Calculated properties

- Ru substituting for Ti at the (011) twin boundary in C54 TiSi2, 0.88 solute atoms per nm², with a the shortest axis and c the longest: PBEsol (remark: not checked against measurements; the solute's site lies off the boundary plane) segregation energy from the same sort of site in bulk TiSi2 (negative if bound) (most stable site) 0.09 eV